* Au4Zn (I4/m): DFT-r2SCAN reflectance dip wavelength 460 nm, dip reflectivity R_dip 42 %
* MgRhZn2 (I4/mmm): DFT-r2SCAN reflectance dip wavelength 530 nm, dip reflectivity R_dip 41 %
* AuNbPd (Pnma): DFT-r2SCAN reflectance dip wavelength 410 nm, dip reflectivity R_dip 46 %
* AgZn7Al4 (P-3m1): DFT-r2SCAN reflectance dip wavelength 420 nm, dip reflectivity R_dip 80 %
* TiV2Al (F-43m): DFT-r2SCAN reflectance dip wavelength 520 nm, dip reflectivity R_dip 48 %
* IrYZn (P-62m): DFT-r2SCAN reflectance dip wavelength 390 nm, dip reflectivity R_dip 53 %
* LaNb2Ru2 (I4/mmm): DFT-r2SCAN reflectance dip wavelength 460 nm, dip reflectivity R_dip 51 %
* Pd2W (Immm): DFT-r2SCAN reflectance dip wavelength 520 nm, dip reflectivity R_dip 54 %
* Cu6MgSi2 (P4/mmm): DFT-r2SCAN reflectance dip wavelength 400 nm, dip reflectivity R_dip 51 %
* Co5Fe4 (I4/mmm): DFT-r2SCAN reflectance dip wavelength 470 nm, dip reflectivity R_dip 49 %
* Ti3WCo2 (P4/mmm): DFT-r2SCAN reflectance dip wavelength 610 nm, dip reflectivity R_dip 52 %
* ScHfSi4 (Amm2): DFT-r2SCAN reflectance dip wavelength 410 nm, dip reflectivity R_dip 49 %
* HfNb3Sn2C2 (P3m1): DFT-r2SCAN reflectance dip wavelength 510 nm, dip reflectivity R_dip 44 %
* IrLa2Ni3 (R-3m): DFT-r2SCAN reflectance dip wavelength 550 nm, dip reflectivity R_dip 49 %
* RbS2Yb (R-3m): r²SCAN+rVV10 reflectance dip wavelength 620 nm, dip reflectivity R_dip 12 %
* CaPd6Sb4 (P-6m2): DFT-r2SCAN reflectance dip wavelength 450 nm, dip reflectivity R_dip 35 %
* Y2AuSi2 (P4/mbm): DFT-r2SCAN reflectance dip wavelength 650 nm, dip reflectivity R_dip 45 %
* AgBi3Pd4Sr2 (P-4m2): r²SCAN+rVV10 reflectance dip wavelength 720 nm, dip reflectivity R_dip 48 %
* Al2AuBaGe (I4mm): DFT-r2SCAN reflectance dip wavelength 740 nm, dip reflectivity R_dip 43 %
* LaSc2Pd4Zn (R-3m): DFT-r2SCAN reflectance dip wavelength 560 nm, dip reflectivity R_dip 39 %
* Pd2RuSc4Sn (R-3m): DFT-r2SCAN reflectance dip wavelength 390 nm, dip reflectivity R_dip 34 %
* Sc3Si3Zn2 (Cmcm): DFT-r2SCAN reflectance dip wavelength 660 nm, dip reflectivity R_dip 47 %
* C3NO2Ti6 (C2/m): DFT-r2SCAN reflectance dip wavelength 470 nm, dip reflectivity R_dip 24 %
* Zr3Pd2Cu (P4/mmm): DFT-r2SCAN reflectance dip wavelength 410 nm, dip reflectivity R_dip 28 %